Calculations on a Ga atom (bonded to 4 O; 3.70 Å from the defect) at interstitial H (charge +1; as a hydroxyl; nearest metals Zn at 2.6 Å, In at 2.6 Å, In at 2.7 Å, Zn at 2.9 Å and Zn at 3.1 Å) in underdense amorphous InGaZnO4 of density 5.24 g/cm³ with r²SCAN (remark: not checked against measurements; a learned potential made the glass; without the cell's charged background, about 0.2 eV higher per unit of positive charge; with the core hole its sign may differ) yield an initial-state ΔBE(Ga 1s) vs. the Ga mean in the defect-free film of 0.30 eV and a ΔE_B(Ga 1s, initial state) with respect to the same site in the defect-free cell of 0.11 eV.